InAs (F-43m) with N on 1.56% of the As sites (2.8×10²⁰ cm⁻³), periodic array of neutral dopants, at the undoped r2SCAN+rVV10 lattice, no spin-orbit coupling by TASK on r²SCAN geometries (remark: the same calculation in HSE06 missed its lab check) -> calculated Δ(EC − EV) on doping for the host-like band edges -0.206 eV
interstitially incorporated La in amorphous HfO2, q = +3, mean over supercells by r²SCAN+rVV10 on r²SCAN geometries (remark: not checked against measurements; a learned potential made the glass; a lower path may be missing) -> energy barrier to migrate 10 Å from the most stable site 5.96 eV
individual cobalt adatom on a two-monolayer pseudomorphic molybdenum film on Ru(0001) by transition-state theory on RPBE with r²SCAN+rVV10's prefactor (remark: not checked against measurements; functionals disagree on its spin; the added element's arrangement is assumed) -> per-path rate constant for hopping in the lowest-barrier direction at 25 °C 3.5e+08 s⁻¹, per-path rate constant for hopping in the lowest-barrier direction at 100 °C 2e+09 s⁻¹, per-path rate constant for hopping in the lowest-barrier direction at 250 °C 1.4e+10 s⁻¹, per-path rate constant for hopping in the lowest-barrier direction at 400 °C 4.3e+10 s⁻¹
amorphous InGaZnO_x (In/Ga/Zn molar ratio 2/1/2), In atom (bonded to 6 O; 3.74 Å from the defect) at interstitial H (charge -1; as a hydroxyl; nearest metals In at 2.6 Å, Zn at 2.6 Å, Zn at 2.6 Å, In at 2.7 Å and In at 2.8 Å) by r²SCAN (remark: such values missed their lab check, which had only other elements; a learned potential made the glass; it may ionize in a larger cell; metals trap two of the electrons, and in HSE06 such forms are almost never as stable as charge +1) -> ¹¹⁵In NQCC (C_Q) -113 MHz, EFG asymmetry parameter η 0.19
bilayer of HfSSe (Se-Hf-S from the bottom) on HfSSe (S-Hf-Se from the bottom) sliding from AbC AbC to AbC BcA stacking, stacking notation starts at the bottom, capitals mark anions by r²SCAN+rVV10 (remark: not checked against measurements) -> max. interlayer shear stress τ_max leaving AbC AbC stacking order 440 MPa
(0001) face of beta-Si3N4 carrying 6.0 OH sites and 6.0 NH sites per nm², band of the antisymmetric Si-N stretch of NH bonded to two Si (mixed with the Si-O stretch of OH bonded to Si; bend of OH bonded to Si; 11 modes per cell), cell area 1.5 nm² by rev-vdW-DF2 (remark: such values missed their lab check in r2SCAN+rVV10) -> mean harmonic wavenumber weighted by IR intensity 926 cm⁻¹
(CH3)2NNH2* decomposition to CH3N(CH2)NH2* and H* on the (111) face of iridium carrying 3.1 acetylacetonate groups per square nanometer, 1.61 nm² cell, acac: acetylacetonate by r²SCAN+rVV10//rev-vdW-DF2 (remark: the same calculation in rev-vdW-DF2 missed its lab check on clean surfaces' barriers; the layer has a lower arrangement that the search missed; the layer rearranges into a higher form than its reference, and a lower one may exist; the search may have missed a lower arrangement of the layer) -> activation energy from the adsorbed reactant 0.75 eV, ETS relative to the gas-phase reactant 0.23 eV
[FeI(H2O)5]+ (solvent: water), octahedral, S = 2 by ωB97M-V/SMD//B3LYP-D4 with no outer waters -> intrinsic atomic orbital (IAO) charge of the Fe atom 1.38 e, I ligand charge (IAO) -0.81 e, mean IAO partial charge on the H₂O ligands 0.08 e, charge of the most positive hydrogen atom in the intrinsic atomic orbital basis 0.436 e, spin density condensed to the iron atom 3.79